Calculated properties

With harmonic transition-state theory on optB88-vdW//rev-vdW-DF2, we obtain for O2_ads → 2 O_ads on Ir(111) (CO precoverage = 7.8 nm⁻²) (surface cell area 1.03 nm²) (remark: the same calculation in rev-vdW-DF2 missed its lab check on clean surfaces' barriers) a log10 of the forward rate constant in s⁻¹ (200 °C) of 11.7, a log10 of the forward rate constant in s⁻¹ (300 °C) of 11.9, a log10 of the forward rate constant in s⁻¹ (400 °C) of 12.1 and a log10 of the backward rate constant in s⁻¹ (300 °C, per site at unit coverages) of -6.7.
With harmonic transition-state theory on r2SCAN+rVV10//rev-vdW-DF2, we obtain for the breakup of surface-bound CH3OH into adsorbed CH3 and OH fragments on the (110) face of molybdenum already carrying 12.5 CO per square nanometer (surface cell area 1.12 nm²) (remark: the same calculation in rev-vdW-DF2 missed its lab check on clean surfaces' barriers) a log10 of the forward rate constant in s⁻¹ (200 °C) of 0.7, a log10 of the forward rate constant in s⁻¹ (300 °C) of 2.8, a log10 of the forward rate constant in s⁻¹ (400 °C) of 4.4, a log10 of the backward rate constant in s⁻¹ (300 °C, per site at unit coverages) of -7.6 and a log10 of the reaction probability per collision from the gas (300 °C, if the layer doesn't block it) of -6.9.